DFT results

amorphous In-Ga-Zn oxide (In:Ga:Zn = 2:3:1), O atom (of a hydroxyl; neighbours Ga at 2.10 Å (which has 6 O), In at 2.29 Å (6 O), Zn at 2.32 Å (5 O); H at 0.989 Å; 0.99 Å from the defect) at interstitial H (charge +1; as a hydroxyl; nearest metals Ga at 2.5 Å, Zn at 2.6 Å, Zn at 2.8 Å, In at 2.9 Å and In at 2.9 Å), 1 eV broadening, energy scale calibrated to ZnO's measured peak by r²SCAN with half a core hole (remark: such values missed their lab check; a learned potential made the glass) => O K-edge absorption onset at a cross section of 0.25 Mb 533.28 eV, O K-edge XAS centroid (528–548 eV) 539.84 eV, X-ray absorption peak energy E_p (O K edge, 1st of 2 peaks) 536.1 eV, energy of the 2nd of 2 maxima in the oxygen K-edge X-ray absorption spectrum 540.6 eV
amorphous Ga-Zn oxide (Ga:Zn = 2:1), O atom (neighbours Ga at 1.88 Å (which has 4 O), Ga at 1.88 Å (4 O), Ga at 2.03 Å (5 O); 3.34 Å from the defect) at an O vacancy (charge 0; the missing O was bonded to 2 Ga and 2 Zn; nearest metals Zn at 2.1 Å, Ga at 2.2 Å, Ga at 2.2 Å, Zn at 2.3 Å and Ga at 3.5 Å), 1 eV broadening, energy scale calibrated to ZnO's measured peak by r²SCAN with half a core hole (remark: such values missed their lab check; a learned potential made the glass) => O K-edge absorption onset at a cross section of 0.25 Mb 532.46 eV, O K-edge XAS centroid (528–548 eV) 539.11 eV, X-ray absorption peak energy E_p (O K edge, 1st of 2 peaks) 534.3 eV, energy of the 2nd of 2 maxima in the oxygen K-edge X-ray absorption spectrum 540.0 eV
low-density non-crystalline InGaZnO4 (mass density 5.24 g/cm³), O atom (neighbours Ga at 1.80 Å (which has 4 O), Zn at 1.92 Å (4 O), Zn at 1.92 Å (4 O)), melt-quench model no. 8, without defects, 1 eV smearing, energy calibration from the experimental ZnO peak position by r²SCAN with half a core hole (remark: such values missed their lab check; a learned potential made the glass) => O K-edge absorption onset at a cross section of 0.25 Mb 532.28 eV, O K-edge XAS centroid (528–548 eV) 539.27 eV, X-ray absorption peak energy E_p (O K edge, 1st of 3 peaks) 536.2 eV, energy of the 2nd of 3 maxima in the oxygen K-edge X-ray absorption spectrum 539.5 eV, photon energy at the 3rd of 3 O K-edge absorption maxima 542.2 eV